First-principles data

Q: What does r²SCAN give for SnMn4Y [F-43m]?
A: The maximum local magnetic moment is 3.64 μB, the magnetic polarization J is 0.00 T, the absolute spin polarisation at the Fermi level is 0.00 % and the energy by which FM order is favored over the best competing order is -132 meV per magnetic atom.